{"compound": "m-hafnium oxide", "system": "technetium-for-hafnium substitution, spin magnetic moments of 3 and 2 μB in charge states 0 and -1, respectively", "method": "HISS", "remark": "from an extrapolated curve; such barriers missed their lab check, and real ones can be far lower", "classical barrier for electron capture at charge state 0 (configuration-coordinate diagram) [eV]": 0.49}
{"compound": "diamond cubic Si", "space_group": "Fd-3m", "system": "B on Si's site next to a vacancy of Si, net spin 1 μB at charge 0 and 2 μB at charge -1", "method": "DD-r2SCAN", "remark": "the spin is unsure; the carrier changes its orbital on the way; from an extrapolated curve; such barriers missed their lab check, and real ones can be far lower", "classical barrier for electron capture at charge state 0 (configuration-coordinate diagram) [eV]": 0.07}
{"compound": "c-In2O3", "system": "Cu at the In position (Cu_In), at the In site with 6 O neighbors (average distance 2.19 Å), spin moment 2 μB in the 0 charge state and 1 μB in the -1 charge state, with the 0 charge state in a metastable structure", "method": "r²SCAN", "remark": "the host also self-traps holes; from an extrapolated curve; such barriers missed their lab check, and real ones can be far lower", "classical hole capture barrier at charge -1 from the configuration coordinate diagram [eV]": 0.13}
{"compound": "4H-SiC", "space_group": "P63mc", "system": "native Si interstitial (Si_i), net magnetization 0 μB (q = +4), 1 μB (q = +3), metastable geometry for q = +3", "method": "HISS", "remark": "one charge is never the lowest (negative U); an unsure charge correction; from an extrapolated curve; such barriers missed their lab check, and real ones can be far lower", "classical barrier for electron capture at charge state +4 (configuration-coordinate diagram) [eV]": 1.80}
{"compound": "GaN", "system": "H-vacancy pair (H_i–Va_Ga), spin magnetic moments of 1 and 0 μB in charge states -1 and -2, respectively", "method": "HISS", "remark": "such barriers missed their lab check, and real ones can be far lower", "classical barrier for electron capture at charge state -1 (configuration-coordinate diagram) [eV]": 0.42, "activation barrier for capture of an electron at charge -1, Marcus model [eV]": 0.45, "hole capture barrier from Marcus theory (initial charge state -2) [eV]": 0.72}
{"compound": "β-Si3N4", "system": "silicon–nitrogen divacancy (Va_Si–Va_N), at the N site with 3 Si neighbors (average distance 1.73 Å), spin moment 0 μB in the -1 charge state and 1 μB in the -2 charge state, with the -1 charge state in a metastable structure", "method": "HSE", "remark": "a lower electronic state was found; one charge is never the lowest (negative U); such barriers missed their lab check, and real ones can be far lower", "classical hole capture barrier at charge -2 from the configuration coordinate diagram [eV]": 0.07, "hole capture barrier from Marcus theory (initial charge state -2) [eV]": 0.05}
{"compound": "zinc-blende SiGe", "space_group": "F-43m", "system": "interstitial B, an ordered alloy, net spin 0 μB at charge +1 and 1 μB at charge 0, in a metastable form at charge 0", "method": "r²SCAN", "remark": "one charge is never the lowest (negative U); the carrier changes its orbital on the way; from an extrapolated curve; such barriers missed their lab check, and real ones can be far lower", "classical barrier for electron capture at charge state +1 (configuration-coordinate diagram) [eV]": 0.03}
{"compound": "ZnO", "system": "vacant O site (Va_O), spin magnetic moments of 0 and 1 μB in charge states +2 and +1, respectively", "method": "DD-r2SCAN", "remark": "one charge is never the lowest (negative U); such barriers missed their lab check, and real ones can be far lower", "classical hole capture barrier at charge +1 from the configuration coordinate diagram [eV]": 0.29}
{"compound": "α-quartz SiO2", "system": "As at the Si position (As_Si), spin magnetic moments of 1 and 0 μB in charge states 0 and -1, respectively", "method": "r²SCAN", "remark": "one charge is never the lowest (negative U); such barriers missed their lab check, and real ones can be far lower", "classical barrier for electron capture at charge state 0 (configuration-coordinate diagram) [eV]": 0.29, "activation barrier for capture of an electron at charge 0, Marcus model [eV]": 0.36, "classical hole capture barrier at charge -1 from the configuration coordinate diagram [eV]": 1.07, "hole capture barrier from Marcus theory (initial charge state -1) [eV]": 0.54}
{"compound": "beta-Ga2O3", "space_group": "C2/m", "system": "Mn on Ga's site, on the Ga site with 6 O neighbours at a mean 2.00 Å, net spin 3 μB at charge +1 and 4 μB at charge 0", "method": "r²SCAN", "remark": "the host also self-traps holes; such barriers missed their lab check, and real ones can be far lower", "classical hole capture barrier at charge 0 from the configuration coordinate diagram [eV]": 0.14, "hole capture barrier from Marcus theory (initial charge state 0) [eV]": 0.10}
{"compound": "diamond-cubic Ge", "space_group": "Fd-3m", "system": "Ta on Ge's site, net spin 1 μB at charge 0 and 2 μB at charge -1", "method": "HSE", "remark": "from an extrapolated curve; such barriers missed their lab check, and real ones can be far lower", "classical hole capture barrier at charge -1 from the configuration coordinate diagram [eV]": 0.77}
{"compound": "InGaZnO4", "space_group": "P2/m", "system": "W at the Ga position (W_Ga), cation-ordered cell, M = 0 μB at charge +3, M = 1 μB at charge +2", "method": "r²SCAN", "remark": "from an extrapolated curve; such barriers missed their lab check, and real ones can be far lower", "classical barrier for electron capture at charge state +3 (configuration-coordinate diagram) [eV]": 0.09, "activation barrier for capture of an electron at charge +3, Marcus model [eV]": 0.09, "hole capture barrier from Marcus theory (initial charge state +2) [eV]": 0.08}
{"compound": "sinoite (Si2N2O)", "system": "H interstitial defect (H_i), spin magnetic moments of 1 and 0 μB in charge states 0 and -1, respectively", "method": "r²SCAN", "remark": "one charge is never the lowest (negative U); one vibration describes it poorly; from an extrapolated curve; such barriers missed their lab check, and real ones can be far lower", "classical hole capture barrier at charge -1 from the configuration coordinate diagram [eV]": 0.18}
{"compound": "monoclinic ZrO2", "system": "Os at the Zr position (Os_Zr), spin magnetic moments of 3 and 2 μB in charge states +1 and 0, respectively", "method": "r²SCAN", "remark": "the host also self-traps holes; such barriers missed their lab check, and real ones can be far lower", "classical hole capture barrier at charge 0 from the configuration coordinate diagram [eV]": 0.77, "hole capture barrier from Marcus theory (initial charge state 0) [eV]": 0.70}
{"compound": "α-Al2O3", "space_group": "R-3c", "system": "Au interstitial defect (Au_i), net magnetization 0 μB (q = +3), 1 μB (q = +2), metastable geometry for q = +2", "method": "r²SCAN", "remark": "the same atoms are lower as another defect; such barriers missed their lab check, and real ones can be far lower", "classical hole capture barrier at charge +2 from the configuration coordinate diagram [eV]": 0.04, "hole capture barrier from Marcus theory (initial charge state +2) [eV]": 0.02}